| Compound | System | Functional | Remark | Al Bader charge (ground state) [e] | Bader charge of Al with the core hole (hole charge included) [e] |
|---|---|---|---|---|---|
| bare α-Al2O3(0001) | surface Al atom (bonded to 3 O, and to C of the adsorbate; 0.4 Å above the adsorbate-free surface's top heavy atom; one of 3 alike) beside intact adsorbed AlMe3, coverage 0.73 per nm² | r²SCAN on r²SCAN+rVV10 geometries | at best metastable, as a reacted form is lower | 2.46 | 2.85 |